Simulation summary

Formula	Space group	Case	Method	(ρ₀λ)_a, constant mean free path [×10⁻¹⁶ Ω m²]	(ρ₀λ)_b, constant mean free path [×10⁻¹⁶ Ω m²]	ρλ along the c axis at constant λ [×10⁻¹⁶ Ω m²]	Resistivity × mean free path (constant MFP, based on direction-averaged conductivity) [×10⁻¹⁶ Ω m²]
LuPtAl intermetallic	Pnma, No. 62	r2SCAN structure, axes b < a < c	HSE06	16.7	16.2	25.8	18.7